a mean-field microkinetic model on RPBE//rev-vdW-DF2 (worse than guessing on published processes) gives thermal ALD of Mo on Mo(110) from MoOCl3, then NH3, then H2 (doses: 10 Pa for 2 s then 100 Pa for 10 s then 100 Pa for 10 s, with 5 s purges) (remark: this model missed its lab check; saturation is unsure, as dense layers rebuild the surface; no growth of Mo; that may be false, as this functional puts deposition too far uphill) a net growth per cycle (GPC) of Mo at 100 °C of 0.00 atoms/nm², a net growth per cycle (GPC) of Mo at 200 °C of 0.00 atoms/nm² and a net growth per cycle (GPC) of Mo at 300 °C of 0.11 atoms/nm².